NaLi3B2F10 (C2/m)
functional: evGW0@r2SCAN
calculated VBM–CBM gap: 12.79 eV

SrSc2TiO6 (P-3m1), on the lattice of SrSc2HfO6
functional: HSE06
calculated VBM–CBM gap: 3.11 eV

titanium copper antimonide (TiCu2Sb) (P4/mmm)
functional: LDA
calculated VBM–CBM gap: 0.00 eV

SrRu2GeAs (I4mm), +1% biaxial strain in the (001) plane
functional: r²SCAN
calculated VBM–CBM gap: 0.00 eV

gallium aluminum nitride (GaAlN2) (P4/nmm), +1.6% equibiaxial strain in (001)
functional: HSE06
calculated VBM–CBM gap: 3.12 eV

scandium aluminum oxide (Sc3AlO) (Pm-3m), lattice fixed to that of Sc3GaO
functional: HSE06
calculated VBM–CBM gap: 0.00 eV

lead zinc tin selenide (PbZnSn2Se4) (Pmmm), lattice fixed to that of PbCdSn2Se4
functional: HSE06
calculated VBM–CBM gap: 0.00 eV

Ba2H2Se (I4/mmm), lattice fixed to that of Sr2SeH2
functional: LDA
calculated VBM–CBM gap: 1.52 eV

HfCoZn (Cmcm)
functional: HSE12s+SOC
calculated VBM–CBM gap: 0.00 eV

cobalt germanide (Co7Ge) (Fm-3m)
functional: HSE06
calculated VBM–CBM gap: 0.00 eV

MgIrGa (I4mm), +1% biaxial strain in the (001) plane
functional: r²SCAN
calculated VBM–CBM gap: 0.00 eV

Sc3Zr (Cmmm)
functional: HSEsol
calculated VBM–CBM gap: 0.00 eV

magnesium rhodium nickel carbide (MgRh2NiC) (P4/mmm), -1.6% equibiaxial strain in (110)
functional: HISS
calculated VBM–CBM gap: 0.00 eV

InBiO2 (P63/mmc)
functional: SCAN
calculated VBM–CBM gap: 0.00 eV

HSi (R-3m)
functional: HSE06+D3
calculated VBM–CBM gap: 2.87 eV

intermetallic Sc3Ir2Tl (P4/mmm)
functional: HISS
calculated VBM–CBM gap: 0.00 eV